Computed values

The (110) surface of FeCo2Ni2 (I4/mmm, No. 139) (3.5 Å slab) was studied in PBE, where its E_vac − EF equals 4.66 eV.
Within PBEsol, the (100) surface of Mn2Cu3 (C2/m, No. 12) (11.0 Å slab) is found to have an E_vac − EF of 4.13 eV.
Within PBE, the (001) surface of Ta3Nb2 (C2/m, No. 12) (5.1 Å slab) is found to have an E_vac − EF of 3.83 eV.
In experiments on Rh (Fm-3m), the work function is 4.98 eV (thermionic). Within PBE, the (311) surface of face-centered cubic elemental rhodium (6.8 Å slab) is found to have an E_vac − EF of 4.73 eV.
A slab model of the (010) surface of CoFe (roughly 8 Å in thickness, a {110} face of the cubic parent, outermost iron substituted with manganese) was studied in optB86b-vdW, where its E_vac − EF equals 5.01 eV.
The (110) surface of D03 Cu3Al (8.3 Å slab) was studied in PBE, where its E_vac − EF equals 4.64 eV.
A slab model of the (001) surface of cobalt monophosphide (roughly 11 Å in thickness, outermost P sites occupied by B) was studied in PBE, where its E_vac − EF equals 4.79 eV.
A 2D sheet of HfSTe was studied in PBE (remark: doubtful), where its E_vac − EF equals 4.68 eV.
Within PBE, a 2D sheet of PdTa2S3Se3 (remark: doubtful) is found to have an E_vac − EF of 5.45 eV.
Within r2SCAN, a slab model of the (001) surface of nickel monosilicide (roughly 14 Å in thickness, outermost Ni sites occupied by Pd) is found to have an E_vac − EF of 4.67 eV.
The (010) surface of ZrPtSi2 (Pmn21, No. 31) (11.6 Å slab) was studied in PBE, where its E_vac − EF equals 3.62 eV.
Within PBEsol, the (100) surface of Au3In (Pmmn, No. 59) (7.1 Å slab) is found to have an E_vac − EF of 4.86 eV.
The (100) surface of WMoSi4 (C2/m, No. 12) (11.7 Å slab) was studied in PBEsol, where its E_vac − EF equals 4.52 eV.
Within PBEsol, the (101) surface of PtCuAl4 (P4/mmm, No. 123) (6.7 Å slab) is found to have an E_vac − EF of 4.27 eV.
Within PBEsol, the (110) surface of NiPdSi (F-43m) (9.8 Å film) is found to have an E_vac − EF of 4.95 eV.
Within vdW-DF-cx, the (010) surface of TaW (Cmmm) (11.6 Å film) is found to have an E_vac − EF of 4.45 eV.
The (110) surface of HfTiSi4 (F222, No. 22) (8.5 Å slab) was studied in PBEsol, where its E_vac − EF equals 4.21 eV.
The (010) surface of TiPdSi2 (Pmn21, No. 31) (5.7 Å slab) was studied in PBE, where its E_vac − EF equals 4.51 eV.
Within PBE, the (100) surface of W2MoSi6 (Fmmm, No. 69) (4.6 Å slab) is found to have an E_vac − EF of 4.55 eV.
Experimentally, TiN (Fm-3m) has a work function of 4.6 eV. Within PBEsol, the (001) surface of rock salt titanium(III) nitride (Fm-3m, No. 225) (14.7 Å slab) is found to have an E_vac − EF of 2.93 eV.
Within PBE, the (101) surface of CoNiSi4 (P4/mmm, No. 123) (6.2 Å slab) is found to have an E_vac − EF of 4.98 eV.
Within PBEsol, the (110) surface of L10 NiFe (P4/mmm) (10.5 Å film) is found to have an E_vac − EF of 4.74 eV.
The (100) surface of CaGa (Cmcm, No. 63) (3.9 Å slab) was studied in PBE, where its E_vac − EF equals 2.33 eV.
The (100) surface of Ag2CuSn (Pmn21, No. 31) (9.2 Å slab) was studied in WC, where its E_vac − EF equals 4.59 eV.
The (10-10) surface of NiAs-type SnCu (P63/mmc, No. 194) (3.6 Å slab) was studied in LDA (remark: doubtful), where its E_vac − EF equals 4.43 eV.
Within PBEsol, the (001) surface of Zr3CN2 (Immm) (9.9 Å film) is found to have an E_vac − EF of 2.64 eV.
Within PBE, a slab model of the (11-20) surface of manganese monoantimonide (film thickness ~8 Å) is found to have an E_vac − EF of 4.27 eV.
Within LDA, a 2D sheet of HfSeTe (Cm, No. 8) (1L nanosheet) (remark: doubtful) is found to have an E_vac − EF of 5.02 eV.
A (100) film of CaCO (about 9 Å thick, with B for the outermost C) was studied in PBE, where its E_vac − EF equals 2.63 eV.
Within PBE, a (111) film of Fe3Pt (about 11 Å thick) is found to have an E_vac − EF of 4.95 eV.
The (11-20) surface of Ti2NCl (P-6m2, No. 187) (6.0 Å slab) was studied in PBE, where its E_vac − EF equals 3.21 eV.
Experiment gives ZrN (Fm-3m) a work function of 3.9 eV. The (10-10) surface of ZrN (P63/mmc) (5.5 Å film) was studied in PBEsol, where its E_vac − EF equals 3.92 eV.